Simulation summary

hydrogen-terminated 4H-SiC(0001̄) with one C-H bond per top-layer C atom, etch step (*Si)3CH + HCl(g) → (*Si)2CH2 + *SiCl (HCl breaking the C-Si back bond), A_cell = 0.98 nm² by HSE06-D3(BJ)//r2SCAN+rVV10 with a CCSD(T) cluster correction (remark: not checked against measurements; on the hexagonally stacked one of this polytype's two terraces) → adsorption energy of the pre-reaction complex (negative if exothermic) -0.17 eV
substitutional Ta at a top-layer Al site of the Al-terminated θ-CuAl₂(001) surface by BEEF-vdW on rescaled rev-vdW-DF2 geometries (remark: the same calculation in rev-vdW-DF2 missed its lab check on pure metals) → substitution energy of Ta for Al relative to bulk Ta and bulk Al 1.07 eV, E_seg (vs. equivalent site 4.7 Å deep, negative when this site is preferred) 0.66 eV
amorphous CaMgSi2O6, reaction Ca-O + H2O → Ca-OH + H-O of one molecule with one Ca-O bond, at one 2.27 Å bond picked as typical, with the attacked Ca bonded to 6 O, and the leaving O to 1 Si and 2 Ca at angles of 117° and 135° to the bond, before the molecule comes by r2SCAN+rVV10 (remark: a learned potential made the glass) → partial charge of the attacked calcium from Bader analysis 1.62 e, net Bader charge on the departing O -1.59 e
low quartz (SiO₂), Na–Zr defect pair (Naᵢ–Zr_Si), charge state +1 by r2SCAN meta-GGA → O Bader charge (one atom, 4.2 Å from the defect center) -1.64 e, Si Bader charge (one atom, 4.3 Å from the defect center) 3.25 e
a 6-atom Pt cluster on Cu(100), unreacted with the surface by RPBE (remark: the same calculation in r2SCAN+rVV10 missed its lab check; a larger cell may hold a lower, longer shape; rests on an intact structure that is metastable against reacting with the surface) → energy of the heaped or upright form less the flat-lying form 0.73 eV
wurtzite ZnO with Be on 33.3% of the cation sites, stress-free, one quasi-random Zn32Be16O48 cell, uniform polarization reversal through the layered hexagonal structure by r2SCAN+rVV10 → volume per cation site (TS) 20.10 Å³, axial ratio c/a at the transition state 1.487, theoretical E_gap (at the transition state) 2.38 eV
an adlayer of Cp on Si-terminated MnP-type RhSi(011) (axes b < a < c), 1.58 nm² cell by RPBE//rev-vdW-DF2 (remark: not checked against measurements) → E_form per adsorbate (mean, 5.1 nm⁻², reference states CH₄(g), H₂(g)) 7.22 eV
wurtzite GaN with Lu on 4.17% of the cation sites, stress-free, one quasi-random Ga46Lu2N48 cell, single domain by r2SCAN meta-GGA (remark: not checked against measurements) → stiffness matrix element C11 344 GPa, stiffness matrix element C12 131 GPa, stiffness matrix element C13 100 GPa, stiffness matrix element C33 370 GPa, stiffness matrix element C44 92 GPa
single Ir atom on a freestanding h-BN monolayer with a tetravacancy made by removing one boron atom and its three nearest neighbours, where the adatom comes to rest by r2SCAN+rVV10 (remark: this method missed its lab check) → atom-to-midplane distance of the sheet 0.07 Å
β-Si3N4 (P63/m), S migration by the vacancy mechanism, path: the lowest for long-range travel, on N's site, paired with a vacancy of N, charge +2 by DFT (PBEsol) (remark: not checked against measurements) → migration barrier 4.50 eV
amorphous In-Ga-Zn oxide (In:Ga:Zn = 3:1:2), Zn atom (bonded to 4 O; 3.60 Å from the defect) at interstitial H (charge +1; as a hydroxyl; nearest metals Zn at 2.3 Å, Zn at 2.3 Å, In at 2.6 Å, In at 2.9 Å and In at 3.0 Å) by LAK on r2SCAN geometries (remark: such values missed their lab check; a learned potential made the glass) → zinc-67 quadrupolar coupling C_Q 23.0 MHz
CH₃NH₂(a) → CH₂NH₂(a) + H(a) on HfN(100)-Hf/N by rev-vdW-DF2 (remark: the program warned about an electronic state) → length of the breaking C-H bond in the transition state 1.58 Å, ν‡ (magnitude of the imaginary frequency, fixed slab) 1149 cm^-1, net charge on the adsorbate at the saddle point (Bader partitioning) -0.59 e, zero-point energy correction to the forward activation energy -0.19 eV
*AlH₃F + *TaF₄ → *TaHF₄ + *AlH₂F on Al-terminated Al₃Ta(110) by r2SCAN+rVV10//rev-vdW-DF2 (remark: the same calculation in rev-vdW-DF2 missed its lab check; the saddle is mainly another motion than the bond's breaking) → activation energy relative to the separately adsorbed reactants 0.32 eV
low-density a-InGaZnO₄ model with ρ = 5.24 g·cm⁻³, O atom (neighbours Ga at 1.85 Å (which has 3 O), In at 2.05 Å (5 O), In at 2.15 Å (5 O); 2.79 Å from the defect) at an O vacancy (charge +1; the missing O was bonded to 1 Ga and 3 Zn; nearest metals Ga at 1.8 Å, Zn at 2.5 Å, Zn at 2.5 Å, Zn at 2.7 Å and Zn at 3.7 Å) by LAK on r2SCAN geometries (remark: a learned potential made the glass; this form is never the stable one in HSE06) → s-projected atomic spin population (PAW sphere) 0.008 electrons, spin-up minus spin-down p occupancy of the atom's PAW sphere 0.071 electrons
amorphous In-Zn oxide (In:Zn = 1:3), O atom (bonded to 1 In and 3 Zn; 2.95 Å from the defect) at an O vacancy holding one H (charge -1; as H on metal; the missing O was bonded to 4 Zn; nearest metals Zn at 1.3 Å, Zn at 1.7 Å, Zn at 1.7 Å, Zn at 2.8 Å and In at 3.3 Å) by HSE06 on r2SCAN geometries (remark: such values missed their lab check; a learned potential made the glass; it may ionize in a larger cell; metals trap two of the electrons, and in HSE06 such forms are almost never as stable as charge +1; includes a lasting rearrangement of the glass) → ¹⁷O quadrupole coupling constant (C_Q) -1.52 MHz
CuAl2-type Zr₂Rh, r2SCAN lattice parameters and atomic positions by DFT (PBEsol) (remark: the lattice has imaginary phonons at 295 K in one or more functionals) → Sharvin conductance per unit area through the (001) plane 0.631 ×10¹⁵ S/m², Sharvin conductance per unit area through the (100) plane 0.692 ×10¹⁵ S/m², Sharvin conductance per unit area through the (110) plane 0.690 ×10¹⁵ S/m², Sharvin conductance per unit area through the (101) plane 0.691 ×10¹⁵ S/m², Sharvin conductance per unit area through the (111) plane 0.704 ×10¹⁵ S/m²